First-principles data

cubic Nd3Au3Sb4 (I-43d) | r²SCAN+rVV10 | 5p-projected electron count per Sb site in the occupied bands: 3.7 | occupied Sb 5p band centre relative to the VBM: -2.48 eV
orthorhombic Sr8Pd3Ag2 (Cmmm) | DFT (r2SCAN) | reflectivity for light of wavelength 450 nm: 49 % | reflectivity for light of wavelength 550 nm: 59 % | reflectivity for light of wavelength 633 nm: 63 % | reflectivity for light of wavelength 650 nm: 63 %